First-principles data

PW6B95-D3(BJ)//ωB97X-D3(BJ) gives the gas-phase reaction Hf(CH3O)(MeCp)2(CH3) + cyclo[CH2SiH2CH2SiH2] → Hf(CH2SiH2CH2SiH2(cyclo[CHCHCHCHC(CH3)]))(CH3O)(MeCp)(CH3) (second reactant: a molecular model of a carbosilane ring of two Si; surface modeled: a low-k organosilicate) (remark: not checked against measurements) a ΔH of reaction at 298 K of 53.2 kJ/mol.
ωB97M-V//ωB97X-D3(BJ) predicts that the insertion TiBr₄(g) + GeH₂(g) → Ti(GeH₂Br)Br₃(g) (remark: this method missed its lab check on transition metals' reaction enthalpies; the bond is only partly broken in the product) has a ΔH of reaction at 298 K of -106.8 kJ/mol, a ΔG_rxn (100 °C, 1 bar) of -53.0 kJ/mol, a ΔG_rxn (200 °C, 1 bar) of -38.2 kJ/mol, a ΔG_rxn (300 °C, 1 bar) of -23.4 kJ/mol and a ΔG_rxn (400 °C, 1 bar) of -8.8 kJ/mol.
PBE0-D3(BJ)//ωB97X-D3(BJ) predicts that the oxidative addition reaction RhCl(PF₃) + HBr → RhHBrCl(PF₃) in the gas phase (remark: the same calculation in ωB97M-V missed its lab check on transition metals' reaction enthalpies) has a ΔH of reaction at 298 K of -142.0 kJ/mol.
PBE0-D3(BJ)//ωB97X-D3(BJ) gives the gas-phase ligand-exchange reaction SnCl₂ + SiF₄ → SnClF + SiClF₃ (remark: not checked against measurements) a ΔH of reaction at 298 K of 76.3 kJ/mol.
PBE0-D3(BJ)//ωB97X-D3(BJ) predicts that the gas-phase protolysis Si(CH3)4 + CH3SH → Si(CH3)3(SCH3) + CH4 has a ΔH of reaction at 298 K of -67.3 kJ/mol.
r²SCAN-D4//ωB97X-D3(BJ) gives the gas-phase ligand exchange SiH(N(CH3)2)3 + Zn(C2H5)2 → SiH(CH2CH3)(N(CH3)2)2 + Zn(N(CH3)2)(C2H5) (remark: not checked against measurements) a ΔH of reaction at 298 K of 27.6 kJ/mol.
PBE0-D3(BJ)//ωB97X-D3(BJ) gives the homogeneous gas reaction of IrCl(CO)₃ with N₂O yielding IrOCl(CO)₃ and N₂ by transfer of an oxygen atom (remark: the same calculation in ωB97M-V missed its lab check on transition metals' reaction enthalpies; a species has a lower, rearranged form) a ΔH of reaction at 298 K of 34.5 kJ/mol.
PBE0-D3(BJ)//ωB97X-D3(BJ) predicts that the gas-phase insertion MoHCp(CO)3 + SiF2 → Mo(SiHF2)Cp(CO)3 (remark: the same calculation in ωB97M-V missed its lab check on transition metals' reaction enthalpies) has a ΔH of reaction at 298 K of -197.8 kJ/mol.
PBE0-D3(BJ)//ωB97X-D3(BJ) gives the homogeneous gas-phase conversion of ZrCl₄ to Zr(N(CH₃)₂)Cl₃ by ligand exchange with Al(N(CH₃)₂)3 releasing Al(N(CH₃)₂)2Cl (remark: not checked against measurements) a ΔH of reaction at 298 K of -25.8 kJ/mol.
r²SCAN-D4//ωB97X-D3(BJ) predicts that the gas-phase abstraction reaction of O atoms with Al(C₂H₅)₃ to give Al(C₂H₄)(C₂H₅)₂ and OH has a ΔH of reaction at 298 K of -95.0 kJ/mol.
CCSD(T)//ωB97X-D3(BJ) gives the MoCl₄ + GeH₃Cl abstraction channel of the gas-phase MoCl₅ + GeH₃ reaction (remark: the same calculation in ωB97M-V missed its lab check on transition metals' reaction enthalpies) a ΔH of reaction at 298 K of -230.0 kJ/mol.
r²SCAN-D4//ωB97X-D3(BJ) gives ZrH₂Cl₂ + H₂ → ZrH₃Cl + HCl (gas-phase protonolysis) (remark: the same calculation in ωB97M-V missed its lab check on transition metals' reaction enthalpies) a ΔH of reaction at 298 K of 217.3 kJ/mol.
r²SCAN-D4//ωB97X-D3(BJ) predicts that SiCl(CH₃)₂(OH) + H₂O → SiCl(CH₃)(OH)₂ + CH₄ (gas-phase protonolysis) has a ΔH of reaction at 298 K of -113.6 kJ/mol.
r²SCAN-D4//ωB97X-D3(BJ) gives YCl₃ + H₂O₂ → Y(OOH)Cl₂ + HCl (gas-phase protonolysis) (remark: the same calculation in ωB97M-V missed its lab check on transition metals' reaction enthalpies) a ΔH of reaction at 298 K of -1.4 kJ/mol.
r²SCAN-D4//ωB97X-D3(BJ) gives BI(CH₃)₂ + HI → BI₂CH₃ + CH₄ (gas-phase protonolysis) a ΔH of reaction at 298 K of -51.6 kJ/mol.
PBE0-D3(BJ)//ωB97X-D3(BJ) gives the gas-phase protolysis Pt(CH3)2(cod) + PH3 → Pt(CH3)(PH2)(cod) + CH4 (cod: 1,5-cyclooctadiene) (remark: the same calculation in ωB97M-V missed its lab check on transition metals' reaction enthalpies) a ΔH of reaction at 298 K of -93.2 kJ/mol.
PW6B95-D3(BJ)//ωB97X-D3(BJ) gives Zr(OH)₃Cl + H₂O → Zr(OH)₄ + HCl (gas-phase protonolysis) (remark: the same calculation in ωB97M-V missed its lab check on transition metals' reaction enthalpies) a ΔH of reaction at 298 K of 41.5 kJ/mol.
r²SCAN-D4//ωB97X-D3(BJ) predicts that the gas-phase ligand exchange Co(tmeda)Cl2 + Al(CH3)3 → Co(tmeda)(CH3)Cl + Al(CH3)2Cl (tmeda: tetramethylethylenediamine) (remark: not checked against measurements) has a ΔH of reaction at 298 K of 24.4 kJ/mol.
r²SCAN-D4//ωB97X-D3(BJ) gives the gas-phase reaction MoCp2 + cyclo[NHSiH2NHSiH2] → MoH(cyclo[NSiH2NHSiH2])Cp2 (second reactant: a molecular model of a silazane ring of two Si; surface modeled: silicon nitride) (remark: not checked against measurements; a structure keeps a stray imaginary mode) a ΔH of reaction at 298 K of -100.7 kJ/mol.
PBE0-D3(BJ)//ωB97X-D3(BJ) predicts that the gas-phase oxidative addition RhCp + HBr → RhHCpBr (remark: the same calculation in ωB97M-V missed its lab check on transition metals' reaction enthalpies) has a ΔH of reaction at 298 K of -209.0 kJ/mol.
PBE0-D3(BJ)//ωB97X-D3(BJ) predicts that the gas-phase reaction WF6 + Si(OH)(OSiH3)3 → W(OH)F5 + SiF(OSiH3)3 (second reactant: a molecular model of a lone silanol; surface modeled: silica) (remark: not checked against measurements) has a ΔH of reaction at 298 K of -23.0 kJ/mol.
PW6B95-D3(BJ)//ωB97X-D3(BJ) predicts that TiH₂F₂ + H₂ → TiH₃F + HF (gas-phase protonolysis) (remark: the same calculation in ωB97M-V missed its lab check on transition metals' reaction enthalpies) has a ΔH of reaction at 298 K of 223.3 kJ/mol.
CCSD(T)//ωB97X-D3(BJ) predicts that the gas-phase ligand exchange Hf(CH3O)4 + GeH4 → HfH(CH3O)3 + GeH3OCH3 (remark: not checked against measurements) has a ΔH of reaction at 298 K of 142.3 kJ/mol.
ωB97M-V//ωB97X-D3(BJ) gives the gas-phase ligand-exchange reaction ZnH(C₂H₅) + SiH₄ → ZnH₂ + SiH₃CH₂CH₃ (remark: not checked against measurements) a ΔH of reaction at 298 K of -23.2 kJ/mol, a ΔG_rxn (100 °C, 1 bar) of -21.7 kJ/mol, a ΔG_rxn (200 °C, 1 bar) of -21.3 kJ/mol, a ΔG_rxn (300 °C, 1 bar) of -21.0 kJ/mol and a ΔG_rxn (400 °C, 1 bar) of -20.8 kJ/mol.
ωB97M-V//ωB97X-D3(BJ) gives the insertion HfF₄(g) + SiHCl(g) → Hf(SiHClF)F₃(g) (remark: this method missed its lab check on transition metals' reaction enthalpies; an atom bridges the metal and another atom in the product) a ΔH of reaction at 298 K of -92.9 kJ/mol, a ΔG_rxn (100 °C, 1 bar) of -37.9 kJ/mol, a ΔG_rxn (200 °C, 1 bar) of -22.5 kJ/mol, a ΔG_rxn (300 °C, 1 bar) of -7.1 kJ/mol and a ΔG_rxn (400 °C, 1 bar) of 8.3 kJ/mol.
r²SCAN-D4//ωB97X-D3(BJ) predicts that the gas-phase ligand exchange Ni(dmap)2 + SiH(CH3)3 → NiH(dmap) + Si(CH3)3(OCH(CH2N(CH3)2)(CH3)) (dmap: 1-dimethylamino-2-propoxide) (remark: not checked against measurements) has a ΔH of reaction at 298 K of 82.0 kJ/mol.
PW6B95-D3(BJ)//ωB97X-D3(BJ) predicts that the gas-phase insertion VCl4 + SiCl2 → V(SiCl3)Cl3 (remark: the same calculation in ωB97M-V missed its lab check on transition metals' reaction enthalpies) has a ΔH of reaction at 298 K of -127.0 kJ/mol.
r²SCAN-D4//ωB97X-D3(BJ) predicts that the gas-phase ligand-exchange reaction RhF₆ + TiCl₄ → RhClF₅ + TiCl₃F (remark: not checked against measurements) has a ΔH of reaction at 298 K of -54.4 kJ/mol.
ωB97M-V//ωB97X-D3(BJ) predicts that the gas-phase abstraction GeCl4 + GeH3 → GeCl3 + GeH3Cl has a ΔH of reaction at 298 K of -27.2 kJ/mol, a ΔG_rxn (100 °C, 1 bar) of -35.3 kJ/mol, a ΔG_rxn (200 °C, 1 bar) of -37.4 kJ/mol, a ΔG_rxn (300 °C, 1 bar) of -39.4 kJ/mol and a ΔG_rxn (400 °C, 1 bar) of -41.4 kJ/mol.
r²SCAN-D4//ωB97X-D3(BJ) gives the gas-phase abstraction Ru(acac)3 + H → Ru(CH3C(O)CHC(CH2)O)(acac)2 + H2 (acac: acetylacetonate) (remark: the same calculation in ωB97M-V missed its lab check on transition metals' reaction enthalpies) a ΔH of reaction at 298 K of -71.7 kJ/mol.
PW6B95-D3(BJ)//ωB97X-D3(BJ) gives the oxidative addition reaction Rh(CH₂CHCH₂)(CO)₂ + HF → RhH(CH₂CHCH₂)F(CO)₂ in the gas phase (remark: the same calculation in ωB97M-V missed its lab check on transition metals' reaction enthalpies; the path may end in a higher isomer of the product) a ΔH of reaction at 298 K of 55.5 kJ/mol.
PBE0-D3(BJ)//ωB97X-D3(BJ) predicts that the gas-phase ligand-exchange reaction NiCl₂ + SiH₂I₂ → NiClI + SiH₂ClI (remark: not checked against measurements) has a ΔH of reaction at 298 K of -30.5 kJ/mol.